DFT results

With r²SCAN, we obtain for tetragonal Hf<sub>2</sub>ZrGeO<sub>8</sub> [#121] an electronic permittivity by r2SCAN of 4.61.
With r²SCAN, we obtain for Li2HgSiTe4 [I-42m] an electronic permittivity by r2SCAN of 7.68.
Calculations on ZnIn2SnO6 [R3] with r²SCAN yield an electronic permittivity by r2SCAN of 4.37.
Calculations on tetragonal BeSiP<sub>2</sub> [#122] with r²SCAN yield an electronic permittivity by r2SCAN of 8.68.